Calculated properties

crystal & space group & system & method & theoretical energy gap [eV] \\
\hline
rock-salt PuSb & - & - & HSE06 hybrid DFT & 0.00 \\
Hf4S2Se10TiZr & P1 & - & HSE06+D3 & 0.91 \\
As2Au5Sn & Immm & - & HSE06 hybrid DFT & 0.00 \\
CuFe5Ni6(010) & Cmmm & film thickness 10.5 Å & DFT (PBEsol) & 0.00 \\
Sc2TiB6 & P6/mmm & (10-10) surface, 13.9 Å film & r2SCAN+D3(BJ)-ATM & 0.00 \\
AgIn4(001) & I4/m & film thickness 7.3 Å & N12 & 0.00 \\
Co3CuNi & Cm & - & r2SCAN meta-GGA & 0.00 \\
Cs4Rb4TeSe3 & I4mm & - & GW (G0W0@HSE06) & 3.36 \\